optB88-vdW//rev-vdW-DF2 gives the reaction CH2NH2* → CHNH2* + H* on Ru(0001) (remark: the same calculation in rev-vdW-DF2 missed its lab check) a forward activation barrier from the adsorbed reactant of 0.35 eV. r²SCAN+rVV10 gives unsupported single-layer h-BN containing one B monovacancy (V_B) with a single C atom on it (at the transition state for permeation) a net magnetic moment of 1 μB. B3LYP-D4/C-PCM with 12 explicit outer waters predicts that aqueous [Pd(C3H4N2)(OH)(H2O)2]⁺ (square planar, singlet, ligand bound by 1 ring N, protonated at ring N; ligand, in any protonation state: pyrazole) has an average Pd–N bond distance to the ligand ring of 2.000 angstrom, an average Pd–OH bond length of 1.995 angstrom, a mean Pd–O(aqua) distance of 2.067 angstrom, a hydrogen-bond number N_HB (donor: solute, acceptor: outer waters) of 5 and a count of accepted hydrogen bonds from outer-sphere water of 2. transition-state theory on rev-vdW-DF2//r²SCAN+rVV10 gives the reaction O-H* + Ru(EtCp)2 → O-Ru(EtCp)* + EtCpH (Ru(EtCp)2 = bis(ethylcyclopentadienyl)ruthenium) at a full inhibitor layer of benzoic acid (bound by PhCOOH + OH* → C7H5O2* + H2O; 0.7 per nm²) on methylated amorphous SiO2 (a model of SiOCH), with 2.8 Si-CH3 and 1.4 OH per nm² (1.45 nm² cell, gas at 10 Pa) (remark: not checked against measurements; one patch of a glass that a learned potential made; the separated products may be too high; the slab may have a lower form; with estimated vibrations) an activation energy from the local Arrhenius slope for gaseous product desorption at 250 °C of 1.28 eV and a log10(k_des/s⁻¹) of the gaseous product at 250 °C of 6.9. transition-state theory on r²SCAN+rVV10 gives the reaction Si-O + H2 → Si-H + H-O of one molecule with one Si-O bond in borophosphosilicate glass (BPSG) with 3 B and 2 P atoms per 14 Si atoms (Si₂₈B₆P₄O₇₅ cell) (single reaction site chosen for low E_product, 1.62 Å bond, first shell of attacked Si: 4 O, of leaving O: 1 B and 1 Si, θ(Si–O–B) = 121°) (remark: not checked against measurements; the glass is a bond-switching model; other bonds change too; includes a lasting rearrangement of the glass; no tunnelling or back reaction) a common logarithm of the rate per bond in s⁻¹ at sorption equilibrium with 1 bar of gas at 400 °C of -10.9 and a common logarithm of the rate per bond in s⁻¹ at sorption equilibrium with 1 bar of gas at 900 °C of -3.4. ωB97M-V/SMD//B3LYP-D4 with 12 explicit outer waters predicts that the complexation equilibrium [Ni(H₂O)₆]²⁺ + C₂H₂N₃⁻ ⇌ [Ni(C₂H₂N₃)(H₂O)₅]⁺ + H₂O in water (ligand, in any protonation state: 1,2,4-triazole) (remark: this method missed its lab check; the method's mean absolute error on like measurements is 1.8 log units) has a common logarithm of the equilibrium binding constant at 25 °C of 8.5 and a standard molar Gibbs energy of reaction at 25 °C of -48.8 kJ/mol. r²SCAN with HSE06 band edges predicts that Ir on In's site in ZnInGaO4 (R3m) (in the growth that favours it most, with chemical potentials relative to the elements of 0 eV for Ir and -2.49 eV for In) (remark: not checked against measurements) has an E_f(q = +3, E_F = E_VBM) of -2.68 eV, an E_f(q = +2, E_F = E_VBM) of -2.35 eV, an E_f(q = +1, E_F = E_VBM) of -1.33 eV, an E_f(q = 0, E_F = E_VBM) of 0.62 eV and a defect formation energy at mid-gap of 0.18 eV. rev-vdW-DF2 gives SiH2Cl2 adsorbed on Ni-terminated δ-Ni2Si(100) (axes b < a < c) precovered with 2.9 CH2CHCH2 per nm² (A = 1.05 nm²) (remark: this method missed its lab check on clean surfaces; the layer rearranges into a higher form than its reference, and a lower one may exist) an E_ad (negative = bound) of -1.29 eV. PBEsol gives the hcp Ru(0001) / 14.7 O atoms per nm² / CsCl-type NiAl(110) junction (bottom → top, 13:7 surface cells, ε_max = 1.1%, close-packed rows ∥) (remark: the same calculation in r2SCAN missed its lab check; an idealized interface; the parted faces rebuild; a lower structure may exist) a W_sep (weakest cleavage plane) of 2.39 J m-2. ωB97M-V without VV10//ωB97X-D3(BJ) predicts that gaseous AlH2(SiMe3) (name: dihydrido(trimethylsilyl)aluminium) (remark: not checked against measurements) has an orientationally averaged static electronic polarizability of 15.0 Å³. CCSD(T)//ωB97X-D3(BJ) gives gaseous S(O)H2 (name: dihydridooxosulfur) a VIE of 10.26 eV. r²SCAN + T-matrix and Boltzmann transport predicts that a B substitutional on Si in zinc-blende SiC (q = -1, defect density 1×10²⁰ cm⁻³, without phonon-carrier scattering) (remark: this method missed its lab check on dopants that give free carriers) has a κ_L (300 K, defect mass perturbation only) of 426 W/m·K. G₀W₀@r²SCAN + r²SCAN relaxation energies predicts that an interstitial N atom in HfO₂ (#29) (remark: a lower state may be missing; the host's gap may be too narrow; not converged with the cell's size; not checked against measurements) has a (0/+) charge transition level above the VBM of 2.48 eV and a (-/0) charge transition level above the VBM of 2.74 eV. r2SCAN gives a Bi substitutional on Ga in ordered Ga₀.₁₂₅Al₀.₈₇₅N (#8) (alloy with an ordered atomic arrangement) (remark: the spin is unsure) a N_unpaired (q = +2) of 0.0, a N_unpaired (q = +1) of 1, a N_unpaired (q = 0) of 0.0, a N_unpaired (q = -1) of 1, an on-site magnetic moment of Bi in the +1 charge state, integrated over the PAW sphere of 0.05 μB and an on-site magnetic moment of Bi in the -1 charge state, integrated over the PAW sphere of 0.33 μB. HSE06 predicts that hexagonal ZrP (P63/mmc) (r2SCAN structure) has a mean Fermi velocity v_F of 6.04 ×10⁵ m/s. RPBE//rev-vdW-DF2 gives the reaction AlH(N(CH3)3)* → Al(N(CH3)3)* + H* on Al-terminated Al3Ti(110) (remark: the saddle has no imaginary mode on a rigid slab) a forward activation barrier from the adsorbed reactant of 0.50 eV. r²SCAN + T-matrix and Boltzmann transport predicts that Au on Ga's site in β-Ga2O3 (C2/m) (octahedral Ga site, charge +2, no free-carrier scattering, 1e20 defects/cm³) (remark: this method missed its lab check on dopants that give free carriers; the defect's scattering is probably a little low) has a mode-averaged phonon-defect scattering rate at ν = 1.5 THz of 3.0 ns⁻¹, a mode-averaged phonon-defect scattering rate at ν = 2 THz of 12 ns⁻¹, a mode-averaged phonon-defect scattering rate at ν = 3 THz of 50 ns⁻¹, a mode-averaged phonon-defect scattering rate at ν = 4 THz of 67 ns⁻¹ and a mode-averaged phonon-defect scattering rate at ν = 6 THz of 84 ns⁻¹. B2GP-PLYP-D3(BJ)//ωB97X-D3(BJ) predicts that O₂CH⁻ formation from Ir(O₂CH)₃ by gas-phase DEA with loss of neutral Ir(O₂CH)₂ (remark: not checked against measurements) has a reaction threshold energy from thermochemistry at 0 K of -0.11 eV. PBEsol gives diffusion of In along the Σ9 (221)[11̄0] symmetric tilt grain boundary of fcc Cu (remark: the same calculation in r2SCAN missed its lab check; may depend on the cell's width) a Q ∥ [114̄] (incl. any defect formation) of 1.32 eV, an activation energy in the easiest direction minus the bulk value of -0.92 eV and an activation energy in the easiest direction minus the bulk value, plus the segregation energy of -1.40 eV. r2SCAN predicts that a substitutional Zn atom in Si (global-minimum configuration found for each charge state) (remark: the spin is unsure) has a lowest eigenvalue of the elastic dipole tensor in charge state 0 (positive for lattice expansion) of -1.5 eV, a middle principal value of the elastic dipole tensor P_ij at q = 0 (positive = expands the crystal) of -0.6 eV and an elastic dipole tensor, max. principal value (q = 0, > 0 for expansion) of 5.9 eV. r²SCAN+rVV10//rev-vdW-DF2 predicts that the reaction SiHF2* → SiHF* + F* on Si-terminated CoSi2(111) (remark: the same calculation in rev-vdW-DF2 missed its lab check) has a forward activation barrier from the adsorbed reactant of 0.47 eV. ωB97X-D3(BJ) gives gaseous MoO2Cl a μ of 2.02 D. transition-state theory on optB88-vdW//r²SCAN+rVV10 predicts that the reaction O-H* + MoO2Cl2 → O-MoO2Cl* + HCl at a full inhibitor layer of bis(dimethylamino)dimethylsilane (bound by SiMe2(NMe2)2 + H* → SiC4H12N* + C2H7N; 2.0 per nm²), less one molecule per cell, on amorphous TiO₂ surface with an OH density of 4.1 nm⁻² (1.46 nm² supercell, gas pressure 10 Pa) (remark: not checked against measurements; one patch of a glass that a learned potential made; with estimated vibrations) has a common logarithm of the net per-site reaction rate in s⁻¹ at 250 °C, competition from other reactions ignored of 2.1, a common logarithm of the net per-site reaction rate in s⁻¹ at 400 °C, competition from other reactions ignored of 1.6 and a common logarithm of the net per-site reaction rate in s⁻¹ at 550 °C, competition from other reactions ignored of 1.3. B3LYP-D4/C-PCM with no outer waters gives aqueous [VF3(H2O)3]⁻ (octahedral, quartet) a minimum V–F bond length of 2.041 angstrom, a largest vanadium–fluorine bond distance of 2.069 angstrom, a shortest V–O(water) distance of 2.233 angstrom and a longest V–OH2 bond length of 2.259 angstrom.